Q: What does r²SCAN give for Cl substituting for Al at the Σ5 (310)[001] symmetric tilt grain boundary in CsCl-type IrAl (substituting for Al 1.3 Å from the boundary plane, one solute atom per 0.85 nm²) (remark: not checked against measurements)?
A: The energy of the segregated solute minus that of the solute on a substitutional site in bulk IrAl is -1.56 eV.